Computed values

Compound & Space group & Method & Intraband plasma frequency [eV] & √⟨v_F²⟩ [×10⁵ m/s] & ρλ [×10⁻¹⁶ Ω m²] & ω$_p$,min [eV] & ω$_p$,max [eV] & Best-axis ρλ [×10⁻¹⁶ Ω m²] \\
\hline
Pd$_2$FeSc$_3$ & #123 & r2SCAN meta-GGA & 5.35 & 5.07 & 10.0 & 4.61 & 5.69 & 8.39 \\
AlPt$_6$Ta & #123 & r2SCAN meta-GGA & 1.95 & 3.58 & 50.5 & 1.86 & 2.12 & 41.1 \\
MnCrP$_2$ & #31 & r2SCAN meta-GGA & 2.56 & 3.72 & 30.0 & 2.15 & 2.76 & 26.4 \\
Al$_2$RhTi$_6$ & #189 & r2SCAN meta-GGA & 2.03 & 1.66 & 22.1 & 1.59 & 2.71 & 14.5 \\
Ta$_3$ZrB$_4$ & #25 & r2SCAN meta-GGA & 3.72 & 5.38 & 20.6 & 2.84 & 4.61 & 14.3 \\
SnSc$_6$As$_2$Se$_3$ & #12 & r2SCAN meta-GGA & 3.66 & 5.48 & 21.1 & 3.36 & 3.81 & 19.1 \\
NbTi$_2$P$_2$ & #127 & r2SCAN meta-GGA & 3.92 & 3.79 & 13.6 & 3.20 & 4.23 & 12.5 \\
Y2Ir5GaB2 & P4/mbm & r2SCAN meta-GGA & 2.16 & 3.37 & 39.4 & 1.77 & 2.78 & 23.3 \\
ZnNi$_2$ & #12 & r2SCAN meta-GGA & 5.24 & 4.25 & 8.56 & 4.86 & 5.46 & 7.19 \\
GaCa$_2$SrN & #123 & r²SCAN+rVV10 & 2.34 & 3.48 & 32.9 & 2.32 & 2.39 & 32.9 \\
Fe$_5$Zr$_4$Hf & #123 & r2SCAN meta-GGA & 3.59 & 4.35 & 18.0 & 2.85 & 3.91 & 15.2 \\
ScZr3Ni8 & R3m & r2SCAN meta-GGA & 2.96 & 2.52 & 15.2 & 2.77 & 3.05 & 14.3 \\